Calculated properties

Formula & Space group & Case & Functional & Density of states within about 0.2 eV of the Fermi level [states/eV per atom] \\
\hline
VWPd₄ & P4/mmm & (101) face, 10.6 Å thick film & r²SCAN+rVV10 & 0.768 \\